Q: What does r2SCAN give for CeFe2Al3 (P6/mmm, No. 191) (remark: doubtful)?
A: The electronic DOS in a window of about ±0.4 eV centered on the Fermi energy is 1.016 states/eV per atom and the largest on-site spin moment is 2.624 Bohr magnetons.